DFT results

## Cl-passivated Si(110), reaction GeH2(g) + Cl* → GeH2Cl* (insertion in a surface bond) at a surface Si atom, 1.25 nm² supercell
transition-state theory on ωB97M-V//r²SCAN+rVV10 results
remark: not checked against measurements; includes the strain of a crowded layer
log10 of the rate constant of crossing the barrier in s⁻¹ (from the adsorbed state, 800 °C): 7.3
log10 of the rate constant of crossing the barrier in s⁻¹ (from the adsorbed state, 1000 °C): 7.8

## otherwise clean Si(001)-2×1, reaction H* + H* → H2(g) (recombinative desorption) at neighbouring atoms of two dimers in one row (Si-H and Ge-H), 2.36 nm² cell
transition-state theory on HSE06-D3(BJ)//r²SCAN+rVV10 results
remark: r2SCAN+rVV10 missed its lab check on barriers; the reference surface relaxed to a lower form
log10 of the rate constant of crossing the barrier in s⁻¹ (400 °C): -0.6
log10 of the rate constant of crossing the barrier in s⁻¹ (600 °C): 2.7
log10 of the rate constant of crossing the barrier in s⁻¹ (800 °C): 4.7
log10 of the rate constant of crossing the barrier in s⁻¹ (1000 °C): 6.1

## amorphous SiO2 surface with an OH density of 4.1 nm⁻², reaction O-Si(OEt)3* + H2O → O-Si(OH)(OEt)2* + EtOH (co-reactant's ligand exchange; following O-H* + Si(OEt)4 → O-Si(OEt)3* + EtOH; the grafted Si is bonded to one O of the surface), 1.45 nm² supercell
transition-state theory on rev-vdW-DF2//r²SCAN+rVV10 results
remark: r2SCAN+rVV10 missed its lab check on barriers; a higher saddle may lie on the way; a lower path may exist; one patch of a glass that a learned potential made
log10 of the rate constant of crossing the barrier in s⁻¹ (from the adsorbed state, 300 °C): 2.8
log10 of the rate constant of crossing the barrier in s⁻¹ (from the adsorbed state, 400 °C): 4.0